Simulation summary

Sc3SnC [Pm-3m]
functional: PET-OMAD-S (machine-learned potential)
atomic volume: 18.0 A^3/atom